Computed values

## amorphous Si40C44H60 (SiC:H, [H] = 42 at.%), reaction Si-C + HF → Si-F + H-C of one molecule with one Si-C bond, at one 1.9 Å bond picked for a low transition state, with the attacked Si bonded to 4 C, and the leaving C to 4 Si at angles of 84°, 104° and 136° to the bond, at the transition state
r2SCAN+rVV10 results
remark: the glass is a bond-switching model
Bader charge on Si at the site of attack: 2.78 e
net Bader charge on the departing C: -2.42 e
net atomic charge of the molecule's F from Bader analysis: -0.80 e
Bader charge of the transferred hydrogen: 0.34 e

## hydrogenated amorphous silicon carbon nitride (SiCN:H) with 39 at.% H (model composition Si36N22C28H54), reaction Si-CH3 + CH3OH → Si-OCH3 + CH4 of one molecule with one Si-CH3 bond, pre-reaction complex at one representative 1.87 Å Si–C bond, attacked Si coordinated by 1 N and 3 C, leaving C by 3 H and 1 Si at 111°, 111° and 112° to that bond
r2SCAN+rVV10 results
remark: the glass is a bond-switching model
Bader charge on Si at the site of attack: 2.88 e
net Bader charge on the departing C: -0.71 e
net atomic charge of the molecule's O from Bader analysis: -1.20 e
Bader charge of the transferred hydrogen: 0.61 e